Calculated properties

According to TASK, an O vacancy near the interface of amorphous Al2O3 on amorphous SiO2 (4.7 Å into the amorphous SiO2 from interface 1, at a site bonded to 2 Si) (remark: one site in one model; shallow levels aren't counted) has a stable charge state at the VBM of amorphous Al₂O₃ of 2 e and a stable charge state at the CBM of amorphous Al₂O₃ of 0.00 e.